First-principles data

Compound	Symmetry	Functional	Result
KU2(PO4)3	R-3c	hybrid DFT (HSE06)	magnitude of the largest U magnetic moment within atomic spheres 1.69 μB
ZnFeTi(PO4)3	R3c	hybrid DFT (HSE06)	magnitude of the largest Fe magnetic moment within atomic spheres 4.04 μB